Formula; Space group; Method; Polarization anisotropy of the absorption onset [eV]; ε∞ (IPA); Photovoltaic efficiency limit for an absorber thickness of 500 nm [%]; α at λ = 589 nm [per μm]
GaIn2SiS3; P-3m1; r2SCAN with independent particles and HSE06's gap; 1.37; 7.20; 25.3; 2.02